YMn3Al4O12 (Im-3), Ge substituting for Mn, 1 in 6 / PBEsol+U (remark: not the ground state) / net spin moment of the cell: 21 μB / largest spin moment on one atom: 4.652 μB
PNF2 (Cmc21), Mo substituting for P, 1 in 8 / r2SCAN+D3(BJ) / net spin moment of the cell: 1 μB
In4Ga3AlP8 (Cm), neutral Ga vacancy (site 1 of 2), 32-atom cell / r²SCAN / net spin moment of the cell: 1.05 μB / largest spin moment on one atom: 0.429 μB
Al2N3Sc (P3m1, #156), neutral scandium vacancy (site 2 of 2), 48-atom cell / r²SCAN (remark: doubtful) / net spin moment of the cell: 2.999 μB
HfIn2O7Si (Cm, #8), indium-site lead, 1 in 6 / LDA / net spin moment of the cell: 0.926 μB / largest spin moment on one atom: 0.212 μB
zinc silicon nitride (I-42d, #122), zinc-site lithium, 1 in 8 / TASK / net spin moment of the cell: 0.995 μB / largest spin moment on one atom: 0.132 μB
Be4CdTe8Zn3 (P3m1, #156), neutral beryllium vacancy (site 1 of 4), 48-atom cell / r²SCAN (remark: doubtful: the moment doesn't fit the electron count, so bands are partly filled on this k-mesh) / net spin moment of the cell: 1.125 μB / largest spin moment on one atom: 0.146 μB
Gd2Zr2O7 (Fd-3m), S substituting for O (next to 2 Zr), 1 in 28 / r²SCAN / net spin moment of the cell: 56 μB / largest spin moment on one atom: 6.929 μB
matlockite-type BaFBr (P4/nmm), Se substituting for Br, 1 in 8 / LDA / net spin moment of the cell: 1 μB / largest spin moment on one atom: 0.794 μB
O7SrV3 (Pmmn, #59), vanadium-site iron (10-fold site), 16.7% Fe / PBEsol+U+SOC / net spin moment of the cell: 9.001 μB / largest spin moment on one atom: 4.085 μB / largest orbital moment on one atom, in size: 0.022 μB
double perovskite Ca2InO6Os, neutral antisite calcium on the indium sublattice, 40-atom cell / B3LYP (remark: not the ground state) / net spin moment of the cell: 11 μB
tetragonal silicon(IV) sulfide, silicon-site iron, 25% Fe / r²SCAN / net spin moment of the cell: 4 μB / largest spin moment on one atom: 3.193 μB
infinite-layer CaCuO2, copper-site nickel, 1 in 8 / LDA / net spin moment of the cell: 0.003 μB / largest spin moment on one atom: 0.001 μB
Al3BP2As2 (Pmm2), neutral B vacancy, 72-atom cell / AK13 (remark: doubtful: the moment doesn't fit the electron count, so bands are partly filled on this k-mesh) / net spin moment of the cell: 2.263 μB / largest spin moment on one atom: 0.318 μB
M-yttrium orthotantalate (C2/c, #15), tantalum-site scandium, 1 in 4 / PBEsol+U / net spin moment of the cell: 2 μB / largest spin moment on one atom: 0.575 μB
Al5As4GaP2 (P3m1, #156), neutral aluminum vacancy (site 4 of 5), 48-atom cell / v2-sregTM (remark: doubtful: the moment doesn't fit the electron count, so bands are partly filled on this k-mesh) / net spin moment of the cell: 1.228 μB / largest spin moment on one atom: 0.249 μB
Ba3SrNb2O9 (P-3m1), Sc substituting for Ba (12-fold site), 1 in 9 / r²SCAN / net spin moment of the cell: 1 μB / largest spin moment on one atom: 0.081 μB
Zn3S2Se (P21), B substituting for Zn (site 2 of 3), 1 in 12 / LDA (remark: doubtful) / net spin moment of the cell: 0.000 μB / largest spin moment on one atom: 0.000 μB
Ag2SeSrTe (P3m1, #156), neutral strontium vacancy, 30-atom cell / r²SCAN (remark: doubtful) / net spin moment of the cell: 0.324 μB / largest spin moment on one atom: 0.047 μB
Ge3Mg2O8 (P63mc, #186), magnesium-site copper (4-fold site), 1 in 4 / PBEsol+U / net spin moment of the cell: 0.998 μB / largest spin moment on one atom: 0.571 μB
ordered Cd0.75Zn0.25S (R3m, #160), neutral zinc self-interstitial, 32-atom cell / PBEsol (remark: doubtful) / net spin moment of the cell: 0.206 μB / largest spin moment on one atom: 0.047 μB
Tl2GeS3 (P-1), Nb substituting for Ge, 1 in 6 / vdW-DF / net spin moment of the cell: 1 μB / largest spin moment on one atom: 0.654 μB
Cl6Li2Te (P-31m, #162), neutral chlorine vacancy, 27-atom cell / LDA / net spin moment of the cell: 1 μB / largest spin moment on one atom: 0.340 μB
Br6CoCs2Sc (P-3m1, #164), neutral bromine vacancy, 30-atom cell / AM05 / net spin moment of the cell: 5 μB / largest spin moment on one atom: 1.909 μB